{"compound": "YAu2Si2", "space_group": "No. 139", "system": "spin-orbit: if heavy", "method": "Eliashberg theory (on r2SCAN's linear response, with PBEsol's spin-orbit correction)", "coherence length without defects in r2SCAN, with any correction for spin-orbit coupling [nm]": 2230, "product of λ and the phonons' mean square energy in r2SCAN, with any correction for spin-orbit coupling [meV²]": 169}
{"compound": "ZrNb2W", "space_group": "No. 225", "method": "DFT (PBEsol)", "volume [Å³ per atom]": 17.7}
{"compound": "KNaLaAg(BO3)2", "space_group": "No. 14", "method": "DFT (r2SCAN)", "volume [Å³ per atom]": 13.7}
{"compound": "Mo2P", "space_group": "No. 189", "method": "r2SCAN, from the Fermi surface", "mean plasma frequency [eV]": 4.01}
{"compound": "HfTi5GaBiH2", "space_group": "No. 123", "method": "DFT (PBEsol)", "shear modulus [GPa]": 29, "Young's modulus [GPa]": 82}
{"compound": "CuNiO2", "space_group": "No. 12", "method": "r2SCAN+U", "magnetic moment [μB per atom]": 0.00}
{"compound": "Pb2Be4O7", "space_group": "No. 186", "method": "hybrid DFT (HSE06)", "calculated band gap [eV]": 3.73}
{"compound": "In2VTe4", "space_group": "No. 164", "method": "r2SCAN+rVV10", "free path beyond which half of the heat is carried at 300 K by the Boltzmann equation in r2SCAN [nm]": 55.2, "share of the heat-carrying phonons' scattering that is by four-phonon collisions at 300 K by the Boltzmann equation in r2SCAN [%]": 10.0}
{"compound": "CO2", "space_group": "No. 136", "system": "temperature: 300, bands: hse06, carriers: electrons, doping: 19", "method": "phonons at Γ and the response to a field (r2SCAN)", "static permittivity, as AMSET was given it": 2.1, "polar phonon's effective energy [meV]": 52}
{"compound": "YSc6Se8", "space_group": "No. 225", "system": "wavelength: 633, thickness: 10", "method": "PBEsol, for the best-conducting or the mean polarisation", "remark": "above a zero of ε1 at 1.74 eV that is too damped to count", "energy of the lowest plasmon for the best-conducting or the mean polarisation [eV]": 17.79}
{"compound": "chalcopyrite CdSnAs2", "method": "HSE06+D3", "formation energy [eV per atom]": -0.13, "experiment": "formation enthalpy = -60.7 kJ/mol"}
{"compound": "PbSc2S4", "space_group": "No. 62", "system": "wavelength: 193", "method": "HSE06 with independent particles", "absorption coefficient at 193 nm on HSE06's bands [per μm]": 135.26, "electronic permittivity by independent particles on HSE06's bands": 7.56}